crystal	space group	theory	result
NiRh2Cu	Pmm2	DFT-r2SCAN	nearest neighbours (Rh–Cu) 2.52 Å; nearest neighbours (Ni–Rh) 2.54 Å
hexagonal PrPdAl	P-62m	DFT-r2SCAN	nearest neighbours (Pd–Al) 2.68 Å; nearest neighbours (Pr–Pd) 3.04 Å
triclinic PdV2S4	P-1	DFT-r2SCAN	nearest neighbours (Pd–S) 2.36 Å; nearest neighbours (V–S) 2.37 Å
monoclinic Au2CuAl	Cm	DFT-r2SCAN	nearest neighbours (Cu–Al) 2.61 Å; nearest neighbours (Au–Cu) 2.66 Å; nearest neighbours (Au–Al) 2.67 Å